First-principles data

BaNbRhAs2 (space group I-4m2), (101) surface, ending in As over Rh by DFT-r2SCAN -> electron work function 4.24 eV
Sc$_{3}$SnC (space group Pm$\bar{3}$m), (110) facet, a half layer of Sc termination above ScSnC by DFT-r2SCAN -> surface energy 1.77 J/m2
NdGaO$_{3}$ (space group Pnma), neutral V$_\text{O}$ center, site 4c at 0.48 0.25 0.58, O-rich by DFT-r2SCAN -> unrelaxed E$_{form}$ 5.88 eV, change in net magnetisation with 4f moments omitted 0.0 μ_B
alpha-GaF$_{3}$, H$_\text{i}$ center, in the growth that favours it most by r2SCAN with HSE06 band edges (remark: further charges may be stable) -> defect formation energy of the +1 charge state for E$_{F}$ at the valence band edge -3.75 eV, defect formation energy of the -1 charge state for E$_{F}$ at the valence band edge 9.78 eV
InAlSb$_{2}$ (space group P$\bar{4}$m2), V$_\text{In}$ center by r2SCAN+rVV10 with HSE06 band edges -> number of unpaired electrons in the -1 charge state 2, number of unpaired electrons in the -2 charge state 1, number of unpaired electrons in the -3 charge state 0.00
Ti$_{2}$ZnGa$_{3}$ (space group Cmmm), (131) facet, Ti$_{2}$ZnGa$_{3}$ termination above Ti$_{2}$ZnGa$_{3}$ by DFT-r2SCAN -> azimuthally averaged tensile surface stress 2.3 N/m
Ca$_{3}$LaIr (space group C2/m), (110) facet, 2 Ca termination above Ir by DFT-r2SCAN -> surface energy 0.64 J/m2
SrPd2Ge2 (space group I4/mmm), (001) surface, ending in Sr over Ge and, on the other side, ending in Ge over 2 Pd by DFT-r2SCAN -> average surface energy 1.00 J/m2, azimuthally averaged mean surface stress (tensile > 0) 0.3 N/m
InNbO$_{4}$ (space group P2/c), (010) facet, 2 O termination above In, from the bulk band edges by DFT-r2SCAN -> electron affinity 3.43 eV
V$_{0.5}$Rh$_{0.5}$O$_{2}$ (space group Pmma), chemically disordered alloy by r2SCAN+U -> ΔE$_{f}$ -1.75 eV atom⁻¹
Zn2SeS (space group P3m1), Al on Zn's site, site 1b at 1/3 2/3 0.48, in the growth that favours it most by r2SCAN with HSE06 band edges -> defect formation energy at mid-gap -0.14 eV
AgCu$_{2}$PS$_{4}$ (space group I$\bar{4}$2m), Sr$_\text{Ag}$ center by r2SCAN with HSE06 band edges -> no-phonon line energy for hole trapping by the defect in charge state -1 1.66 eV, lattice relaxation energy for hole capture by the -1 charge state 0.32 eV, mean phonon energy E$_{ph}$ for capture of a hole by the -1 charge state 24 meV, lower bound to the Huang-Rhys S factor for hole capture at a centre in charge state -1 13.5, classical barrier for nonradiative hole capture in charge state -1 1.41 eV, luminescence peak if a centre of charge -1 captures a hole radiatively 1.34 eV
zinc-blende GaAs (space group F-43m), Mg on Ga's site next to O on As's site by DFT-HSE06 -> binding energy E$_{b}$ for (Mg$_\text{Ga}$–O$_\text{As}$)$^{×}$ formed from Mg$_\text{Ga}$′ + O$_\text{As}^{•}$ (positive if bound) 1.37 eV, binding energy E$_{b}$ for (Mg$_\text{Ga}$–O$_\text{As}$)′ formed from Mg$_\text{Ga}$′ + O$_\text{As}^{×}$ (positive if bound) 1.17 eV
CsCuBr$_{3}$ (space group C222$_{1}$), (110) facet, Cs termination above Br by r2SCAN+rVV10 -> local moment on the copper atoms nearest the surface 0.38 μ_B
HgCdSe$_{2}$ (space group Pmn2$_{1}$), (010) facet, HgSe termination above HgSe, from the bulk band edges by r2SCAN+rVV10 -> electron affinity 5.51 eV
CoBi$_{3}$ (space group P2$_{1}$/c), neutral V$_\text{Bi}$ center, site 4e at 0.17 0.1 0.13, Bi-rich by r2SCAN+rVV10 -> E$_{f}$ 0.71 eV
TaRhSn (space group F-43m), (110) surface, ending in TaRhSn over TaRhSn by DFT-r2SCAN -> electron work function 4.39 eV
Cd$_{2}$SnSiP$_{4}$ (space group I$\bar{4}$), V$_\text{P}$ center, in the growth that favours it most by r2SCAN with HSE06 band edges -> defect formation energy of the -3 charge state for E$_{F}$ at the valence band edge 7.21 eV
RhBO$_{3}$ (space group R$\bar{3}$c), (10$\bar{1}$4) facet, O termination above RhBO, from the bulk band edges by DFT-HSE06 -> electron affinity 4.43 eV
BaSr2O3 (space group Immm) by DFT-r2SCAN -> hull distance 25 meV atom⁻¹, E$_{coh}$ 5.24 eV atom⁻¹, density 5.38 g/cm3
Nb9O21(PO4) (space group I-4), (120) surface, ending in O over O, O, O and O by DFT-r2SCAN -> theoretical energy gap at the surface 1.75 eV
IrSn$_{2}$ (space group Fm$\bar{3}$m), (110) facet, IrSn$_{2}$ termination above IrSn$_{2}$ by DFT-r2SCAN -> outward relaxation of surface Ir atoms relative to the slab center -0.13 Å, outward relaxation of surface Sn atoms relative to the slab center 0.02 Å
Sr(NO$_{3}$)$_{2}$ (space group Pa$\bar{3}$), neutral V$_\text{O}$ center, O-rich by DFT-r2SCAN -> unrelaxed E$_{form}$ 1.60 eV, net magnetic moment change Δμ 0.0 μ_B
Cu6SnWS8 (space group F-43m), N on S's site, site 16e at 0.88 0.88 0.88, in the growth that favours it most by r2SCAN with HSE06 band edges -> defect formation energy of the 0 charge state for E$_{F}$ at the valence band edge 2.80 eV, defect formation energy of the -1 charge state for E$_{F}$ at the valence band edge 3.03 eV